Simulation summary

With DFT (LDA), we obtain for a (110) slab of IrW (thickness of about 8 Å, with substitution of the outermost Ir by Rh) an electron work function of 4.60 eV.